{"compound": "TaMo intermetallic", "space_group": "P4/nmm", "system": "neutral Mo-on-Ta antisite defect (MoTa) (next to 5 Mo and 9 Ta), 32-atom cell, Ta-rich", "method": "DFT (PBEsol)", "formation energy E_f [eV]": 0.28}
{"compound": "CaMg₂PAs", "space_group": "P3m1", "system": "neutral interstitial Ca (Caᵢ), 30-atom cell, from the pure elements", "method": "PET-OMat-S+D3(BJ) (machine-learned potential)", "formation energy E_f [eV]": 1.54}
{"compound": "GaAl₆BN₈", "space_group": "F4̄3m", "system": "neutral missing N atom (VN) (next to 3 Al and 1 Ga), 32-atom cell, from the pure elements", "method": "optPBE-vdW", "remark": "doubtful: it includes the strain energy of another functional's geometry", "formation energy E_f [eV]": 4.92}
{"compound": "Na₂SO₃", "space_group": "P3̄", "system": "neutral missing Na atom (VNa) (site 1 of 3), 36-atom cell, from the pure elements", "method": "r2SCAN meta-GGA", "formation energy E_f [eV]": 3.94}
{"compound": "HfPdZn₄ intermetallic", "space_group": "P4/mmm", "system": "neutral missing Zn atom (VZn) (13-fold site), 24-atom cell, from the pure elements", "method": "DFT (PBEsol)", "formation energy E_f [eV]": 1.37}
{"compound": "CaB₂S₄", "space_group": "Cc", "system": "neutral missing S atom (VS) (site 2 of 4), 42-atom cell, from the pure elements", "method": "r²SCAN+D4", "remark": "doubtful: it includes the strain energy of another functional's geometry", "formation energy E_f [eV]": 3.43}
{"compound": "hafnium molybdenum nitride (Hf₅MoN₆)", "space_group": "P6̄m2", "system": "neutral Hf-on-Mo antisite defect (HfMo), 48-atom cell, from the pure elements", "method": "DFT (PBEsol)", "formation energy E_f [eV]": -4.39}
{"compound": "La3ZrO", "space_group": "Pm-3m", "system": "neutral O vacancy, 40-atom cell, from the pure elements", "method": "MACE-MPA-0 (machine-learned potential)", "formation energy E_f [eV]": 6.33}
{"compound": "B₃P₂As", "space_group": "P3m1", "system": "neutral missing B atom (VB) (next to 1 As and 3 P), 24-atom cell, from the pure elements", "method": "MACE-MPA-0 (machine-learned potential)", "formation energy E_f [eV]": 2.24}
{"compound": "tetragonal Fe₂B", "system": "neutral Fe-on-B antisite defect (FeB), 24-atom cell, Fe-rich", "method": "SevenNet-0 (machine-learned potential)", "formation energy E_f [eV]": 0.69}
{"compound": "LaSc₂Zn intermetallic", "space_group": "P4/mmm", "system": "neutral missing La atom (VLa), 32-atom cell, from the pure elements", "method": "r²SCAN+D3(BJ)", "formation energy E_f [eV]": 1.85}
{"compound": "calcium cobalt platinum silicide (Ca₂CoPt₃Si₄)", "space_group": "P4̄m2", "system": "neutral missing Si atom (VSi) (site 1 of 3), 30-atom cell, from the pure elements", "method": "MACE-MPA-0 (machine-learned potential)", "formation energy E_f [eV]": 1.03}